Formula, Case, Functional, Remark, Result
monolayer Ga2Se2Te in the α-In2Se3 structure with atomic sequence Se–Ga–Se–Ga–Te from bottom to top, "polar form taken as the one with the 4-coordinated metal below, here a different polar stacking, AbBaC, on its own optimized lattice", r²SCAN+rVV10, "not checked against measurements; the gap closes away from the polar form, so it's sensitive to the k-mesh", energy relative to the polar form 12.05 meV per 5-atom cell
"single-layer AlGaSSe2 with the α-In2Se3 structure, layer sequence Se–Al–S–Ga–Se from the bottom", "the polar form is the one with its fourfold metal below, lowest form kept from a search in a 3×1 cell, on the polar form's lattice, space group P3m1", r²SCAN+rVV10, "not checked against measurements; the polar form has no barrier to reversal; only roughly relaxed, and may have returned to the polar or another known form", energy relative to the polar form -304.00 meV per 5-atom cell; magnitude of the electrostatic potential step across it 1.96 V; thickness between its outer atomic planes 6.02 Å